compound; space group; method; remark; energy relative to the composition-weighted average of AgGaP₂S₆ and AgGaP₂Se₆ in their C2 forms [meV/atom]
AgGaP₂Se₄S₂; C2, monoclinic; LDA; doubtful: it includes the strain energy of another functional's geometry; 3.149